Sc2Ir5P2 [P4/mmm, no. 123], neutral V_{Ir} (14-fold site), vs. pure elements, 36 atoms/cell
functional: N12
remark: doubtful: it includes the strain energy of another functional's geometry
formation energy: 2.29 eV

CsCuCdSe2 [C2/m, no. 12], neutral V_{Cu}, vs. pure elements, 30 atoms/cell
functional: MACE-MPA-0 (machine-learned potential)
formation energy: 0.08 eV

Sc2Hf2Zr [R-3m, no. 166], neutral Zr_{Sc}, vs. pure elements, 35 atoms/cell
functional: PET-MAD-S 1.6 (machine-learned potential)
formation energy: -0.05 eV

TaNb3As2P2 [C2], neutral As vacancy (site 2 of 2), 32-atom cell, from the pure elements
functional: rev-vdW-DF2
remark: doubtful: it includes the strain energy of another functional's geometry
formation energy: 3.91 eV